Simulation summary

Compound & Symmetry & Method & Result \\
\hline
SrAu2Ge2 & I4/mmm, No. 139 & DFT-PBEsol & resistivity from phonons at 300 K (in the basal plane) 18.06 μΩ cm; resistivity from phonons at 300 K (along c) 43.34 μΩ cm; electron-phonon coupling constant λ 0.771; electrons' mean free path at 300 K 5.557 nm \\
BaAl2As2 & R-3m, No. 166 & DFT-r2SCAN & density 4.293 g/cm³; mean distance to the nearest neighbour 2.704 Å; lattice constant a 4.109 Å; lattice constant c 27.07 Å; mean distance from the Al site to its 4 nearest neighbours 2.560 Å \\